Calculated properties

Crystal & Symmetry & System & Theory & Remark & Result \\
\hline
Ag$_{2}$In$_{2}$SSe$_{2}$Te & No. 5 & - & HSE06 & - & atomic volume 28.7 A^3/atom \\
InGa2AlSb4 & P-42m & Hg substituting for Ga, 1 in 8 & HSE06 & doubtful: it includes the strain energy of another functional's geometry & ΔE$_{sub}$ 1.06 eV \\